DFT results

Within r2SCAN, triclinic La3 Np1 O7 (P-1, #2) is found to have a modulus of the Np atomic spin moment with SO coupling of 1.62 Bohr magnetons and a net μ_spin (SOC) of 1.86 μB per formula unit.
tetragonal Co2 Ir1 Ti3 (P4/mmm, #123) was studied in r2SCAN, where its modulus of the Co atomic spin moment with SO coupling equals 1.51 Bohr magnetons and its net μ_spin (SOC) equals 2.52 μB per formula unit.
triclinic Cu1 F12 Ra2 V2 (P1, #1) was studied in r²SCAN+U, where its modulus of the Cu atomic spin moment with SO coupling equals 0.74 Bohr magnetons and its modulus of the V atomic spin moment with SO coupling equals 1.50 Bohr magnetons.
Within r²SCAN+U, FrCuNiF6 (Imma) is found to have a modulus of the Cu atomic spin moment with SO coupling of 1.17 Bohr magnetons and a modulus of the Ni atomic spin moment with SO coupling of 1.63 Bohr magnetons.
Ca2NpHfN4 (P2/m) was studied in r2SCAN, where its modulus of the Np atomic spin moment with SO coupling equals 2.36 Bohr magnetons.
AgBiCu2F8 (I422) was studied in r2SCAN, where its modulus of the Cu atomic spin moment with SO coupling equals 0.75 Bohr magnetons.
Within r2SCAN, monoclinic Fe2 Ir1 Ni6 (C2/m, #12) is found to have a modulus of the Fe atomic spin moment with SO coupling of 3.11 Bohr magnetons, a modulus of the Ni atomic spin moment with SO coupling of 0.78 Bohr magnetons, a modulus of the Ir atomic spin moment with SO coupling of 0.57 Bohr magnetons and a net μ_spin (SOC) of 10.87 μB per formula unit.
rhombohedral Co7 Hf3 Ni2 (R-3m, #166) was studied in r2SCAN, where its modulus of the Ni atomic spin moment with SO coupling equals 0.20 Bohr magnetons and its net μ_spin (SOC) equals 8.72 μB per formula unit.